First-principles data

1. Ru on an Al site at the Σ7 (321)[-111] symmetric tilt grain boundary of CsCl-structured NiAl, 0.92 nm² per solute atom: PBEsol (remark: not checked against measurements) segregation energy from a substitutional site in bulk NiAl (negative if bound) (most stable site) -0.54 eV